{"compound": "reaction Ni(EtCp)2* → Ni(EtCp)* + (EtCp)* on Ni/Si-terminated NiSi(111) precovered with 3.9 I per nm²", "system": "surface cell area 1.54 nm²", "method": "harmonic transition-state theory on r2SCAN+rVV10//rev-vdW-DF2", "remark": "the same calculation in rev-vdW-DF2 missed its lab check on clean surfaces' barriers; the barrier may be too high, as the path starts above the reactants' lowest state; may be too fast, as any rise to the separated fragments isn't counted", "lg(k_fwd/s⁻¹) at 200 °C": -0.4, "lg(k_fwd/s⁻¹) at 300 °C": 1.8, "lg(k_fwd/s⁻¹) at 400 °C": 3.4}
{"compound": "the reaction CH2N* → CH2* + N* on Al-terminated NiAl(100)", "method": "harmonic transition-state theory on RPBE//rev-vdW-DF2", "lg(k_fwd/s⁻¹) at 200 °C": -0.8, "lg(k_fwd/s⁻¹) at 300 °C": 1.7, "lg(k_fwd/s⁻¹) at 400 °C": 3.4, "log10 of the reverse rate constant in s⁻¹ at 300 °C, per site at unit coverages": -7.7}